DFT results

Crystal	Symmetry	System	Method	Distance between O and its nearest Ga neighbour [angstrom]	Spring constant for stretching between oxygen and the closest gallium atom [eV/Å²]	Distance between O and its 3 nearest Zn neighbours [angstrom]	k_stretch(O–Zn) for the 3 nearest Zn atoms [eV/Å²]
indium gallium zinc oxide (ZnInGaO4)	#160	modeled as an ordered structure, oxygen site surrounded by 1 Ga and 3 Zn atoms	r2SCAN	1.97	5.3	2.00	4.9